## Co3Ag (Pm-3m)
GGA-PBEsol results
remark: doubtful: the cell and its end members may not have kept one structure
mixing energy relative to Ag and Co in the Fm$\bar{3}$m structure: 338.1 meV per atom